Computed values

At the PBE level, arsenic on a lattice site (As_C) in a sheet of C (carbon) (1 in 32) (remark: doubtful) shows a CBM depth below vacuum of 4.15 eV.
At the PBE level, a (112̄0) slab of rhombohedral InGaPAs in R3m, rhombohedral (8.3 Å film) shows a CBM depth below vacuum of 3.92 eV.
At the PBEsol level, a (101̄1) slab of rhombohedral InGaO₃ in R3̄, rhombohedral (8.6 Å film) shows a CBM depth below vacuum of 5.22 eV.
When HgTe (F-43m) is measured, the electron affinity is 5.5 eV. At the HSE06 level, a (110) slab of cubic HgTe (mercury(II) telluride) in F4̄3m, cubic (4.7 Å film) shows a CBM depth below vacuum of 3.61 eV.
According to r2SCAN, a sheet of rhombohedral Bi₂SSeTe in R3m, rhombohedral (3 layers) (remark: doubtful) has a CBM depth below vacuum of 5.70 eV.
At the PBEsol level, a (101̄0) slab of trigonal Pb₆S₅Se in P3̄m1, trigonal (10.9 Å film) shows a CBM depth below vacuum of 4.12 eV.
At the PBEsol level, a (110) slab of orthorhombic TiSnS₄ in Imma, orthorhombic (5.0 Å film) shows a CBM depth below vacuum of 5.29 eV.
At the PBE level, a (111) film of Ag₂O (disilver oxide) (about 11 Å thick, with Se for the outermost O) shows a CBM depth below vacuum of 4.37 eV.
At the LDA level, a sheet of monoclinic SnSSe in Cm, monoclinic (2 layers) (remark: doubtful) shows a CBM depth below vacuum of 5.49 eV.
According to PBE+D3(BJ), a sheet of tetragonal bismuth(III) oxychloride (2 layers) has a CBM depth below vacuum of 4.78 eV.
According to PBE, a (112̄0) slab of wurtzite Si₀.₅Ge₀.₅ (11.9 Å film, hydrogen-capped) has a CBM depth below vacuum of 3.36 eV.
In the lab, SnS2 (P-3m1) shows an electron affinity of 4.16 eV (single crystal, 300 K, slight surface contamination, possible band bending, XPS and IPES). At the LDA level, a sheet of 2H-SnS2 in P-3m1 (2 layers) shows a CBM depth below vacuum of 5.55 eV.
According to PBE, the (11-20) surface of In2GaAl2As5 in R3m (8.4 Å film) has a CBM depth below vacuum of 3.93 eV.
Experimentally, CeO2 (Fm-3m) has an electron affinity of 4 eV (from conduction band minimum versus vacuum). According to HSEsol, the (111) surface of ceria (CeO2) in Fm-3m (9.5 Å film) has a CBM depth below vacuum of 3.88 eV.
According to LDA, the (010) surface of cotunnite-type CaH2 in Pnma (5.3 Å film) has a CBM depth below vacuum of 1.56 eV.
At the PBE0@PBE level, a sheet of monoclinic In₃AlGa₂S₃Se₃ in Cm, monoclinic (2 layers) (remark: doubtful) shows a CBM depth below vacuum of 3.27 eV.
At the r2SCAN level, a sheet of orthorhombic GeAsSe in Pnna, orthorhombic (3 layers) shows a CBM depth below vacuum of 3.83 eV.
According to PBE, a (101̄0) slab of hexagonal Li₃N (trilithium nitride) in P6/mmm, hexagonal (18.8 Å film) (remark: doubtful: the cell may not be fully relaxed) has a CBM depth below vacuum of 1.81 eV.
According to PBE, a (001) slab of monoclinic Al₄GeO₈ in C2/m, monoclinic (22.9 Å film) has a CBM depth below vacuum of 4.63 eV.
According to HSE06, a sheet of ordered InTe₀.₇₅S₀.₂₅ (remark: doubtful) has a CBM depth below vacuum of 4.02 eV.
According to r2SCAN+rVV10, a (101̄0) slab of hexagonal InAlO₃ in P6₃/mmc, hexagonal (5.6 Å film) has a CBM depth below vacuum of 4.13 eV.
At the LDA level, a (010) slab of orthorhombic ordered K₀.₈Na₀.₂Cl in Immm, orthorhombic (9.2 Å film) shows a CBM depth below vacuum of 1.70 eV.
According to WC, a sheet of Cd₂AsPSe₆ (remark: doubtful) has a CBM depth below vacuum of 4.62 eV.
Measurements on PbSe (Fm-3m) find an electron affinity of 4.2 eV. According to r2SCAN, a (001) slab of clausthalite (lead monoselenide) (12.3 Å film) has a CBM depth below vacuum of 3.34 eV.